* KPbCl3 (Pm-3m, no. 221): DFT-PBE lowest optical-branch frequency at the BZ center (negative for an imaginary mode) -61.34 1/cm
* KSnO3 (P4mm, no. 99), +3.6% shear strain between [100] and [001]: DFT-PBEsol electronic DOS in a window of about ±0.2 eV centered on the Fermi energy 0.959 states/eV per atom, E_strain 1.468 meV/atom, shear stress τ 0.792 GPa